Calculated properties

r2SCAN+rVV10 run on α-cristobalite SiO2(101) with a single-silanol surface concentration of 4.9 × 10¹⁴ cm⁻², reaction In-O-H* + ZrCl4 → In-O-ZrCl3* + HCl (next cycle's ligand exchange; following O-H* + InMe3 → O-InMe2* + CH4 and then O-InMe2* + H2O → O-InMe(OH)* + CH4 and then O-InMe(OH)* + H2O → O-In(OH)2* + CH4; the grafted In is bonded to one O and one OH of the surface), simulation cell of area 1.63 nm² (remark: the starting surface has a lower form; charges from the smooth valence density) finished: Bader charge on the reacting O atom in the transition state = -1.21 e, Bader charge on the reacting H atom in the transition state = 0.38 e, Bader charge on the reacting Zr atom in the transition state = 2.49 e, Bader charge on the reacting Cl atom in the transition state = -0.36 e